Simulation summary

[r²SCAN] orthorhombic Zr4CN3 [Pmmm, no. 47], neutral N_{i} center, 32-atom cell, from the pure elements: defect formation energy = 2.5 eV
[PBE] tetragonal ordered Hf0.75Zr0.25O2 [I-42m, no. 121], neutral v_{O} center (next to 1 Hf and 1 Zr), 24-atom cell, from the pure elements: defect formation energy = 5.9 eV
[PW91] orthorhombic ordered In0.5Al0.5As0.5P0.5 [Pmm2, no. 25], neutral v_{In} center, 32-atom cell, from the pure elements (remark: doubtful: it includes the strain energy of another functional's geometry): defect formation energy = 3.3 eV
[PET-OMAD-S (machine-learned potential)] trigonal ordered Ge0.625Si0.375 [P3m1, no. 156], neutral v_{Ge} center (site 4 of 5), 32-atom cell, Ge-rich: defect formation energy = 2.4 eV
[r2SCAN+D3(BJ)] Sc4Y2O9 [R3], neutral Y vacancy (7-fold site), 60-atom cell, from the pure elements (remark: doubtful: it includes the strain energy of another functional's geometry): defect formation energy = 13.7 eV
[r2SCAN+D3(BJ)] GeAsSe, neutral v_{As} center in a sheet, 24-atom cell, from the pure elements (remark: doubtful: it includes the strain energy of another functional's geometry): defect formation energy = 2.0 eV
[r²SCAN] chalcopyrite copper aluminium disulphide [I-42d, no. 122], neutral v_{S} center, 32-atom cell, from the pure elements: defect formation energy = 3.9 eV
[PBE] Hf2ZrW3N6 [P-6], neutral W-on-Hf antisite (site 2 of 2), 36-atom cell, from the pure elements (remark: doubtful: it includes the strain energy of another functional's geometry): defect formation energy = 3.7 eV
[PBEsol] tetragonal Cd2HgS3 [I-4m2, no. 119], neutral v_{Hg} center, under +1% of biaxial strain in the (001) plane, 30-atom cell, from the pure elements: defect formation energy = 2.9 eV
[r2SCAN+rVV10] β-Sn3N4 [P63/m], neutral N vacancy (site 2 of 2), 28-atom cell, N-rich (remark: doubtful: it includes the strain energy of another functional's geometry): defect formation energy = 1.6 eV
[PBE] trigonal tantalum disilicide [P3_112, no. 151], neutral v_{Si} center, 27-atom cell, Si-rich: defect formation energy = 2.1 eV
[MACE-MPA-0 (machine-learned potential)] orthorhombic In2AlN3 [Cmc2_1, no. 36], neutral v_{In} center (site 2 of 2), 24-atom cell, from the pure elements: defect formation energy = 5.5 eV